DFT results

formula, system, theory, remark, result
gas-phase reaction MgEt2 + H2O → MgEt(OH) + C2H6, -, r²SCAN-D4//PBE0-D3(BJ), not checked against measurements; the reactants first form a complex; the barrier from the reactants' complex may be much higher, "activation enthalpy at 298 K (one step, from separated reactants) -55.5 kJ/mol"
the gas-phase reaction TiCl3(OtBu) → TiCl3(OH) + Me2C=CH2, -, r²SCAN-D4//PBE0-D3(BJ), not checked against measurements, activation enthalpy at 298 K (one step) 154.1 kJ/mol
gas-phase reaction Sb(NHtBu)3 → Sb(NH2)(NHtBu)2 + Me2C=CH2, -, ωB97M-V//PBE0-D3(BJ), not checked against measurements, activation enthalpy at 298 K (one step) 271.7 kJ/mol; Gibbs energy of activation at 298 K and 1 bar (one step) 272 kJ/mol; Gibbs energy of activation at 500 K and 1 bar (one step) 273 kJ/mol; Gibbs energy of activation at 700 K and 1 bar (one step) 274 kJ/mol
gas-phase reaction Ni(Me-amd)2 → NiH(Me-amd) + CH3NC(CH3)NCH2, "Me-amd: N,N'-dimethylacetamidinate", ωB97M-V, "this method missed its lab check on main-group barriers; the saddle lies below the separated products; a bond opens before this saddle, over an unknown barrier; the products need a change of spin", activation enthalpy at 298 K (one step) 141.2 kJ/mol; activation entropy at 298 K and 1 bar (one step) -26 J/(mol K)